{"formula": "Fr3Ra2SbBr4", "sg": "P4/mmm", "xc": "HSE06", "calculated band gap [eV]": 0.62}
{"formula": "CsPS3", "sg": "R3, #146", "xc": "HSE06", "calculated band gap [eV]": 3.68}